DD-RSH-CAM predicts that vanadium on the Hf site in monoclinic hafnium oxide (remark: this method missed its lab check on levels) has a zero-phonon line for electron capture in charge state 0 of 4.22 eV, a Franck–Condon shift for electron capture at charge 0 of 1.35 eV, an average phonon energy ⟨ħω⟩ for electron trapping at a defect of charge 0 of 83 meV, a lower-bound estimate of the Huang–Rhys parameter S for electron trapping in charge state 0 of 16.2, a classical barrier for nonradiative electron capture in the 0 charge state of 1.53 eV and a peak emission energy Eem for electron capture at charge 0 (if radiative) of 2.87 eV.
ωB97M-V//ωB97X-D3(BJ) gives the gas-phase dissociative ionization e⁻ + Hf(NMe2)2(NEtMe) → Hf(NMe2)(NEtMe)⁺ (rearranged) + NMe2 + 2 e⁻ (remark: not checked against measurements) an Eth (thermochemical, 0 K) of 9.30 eV.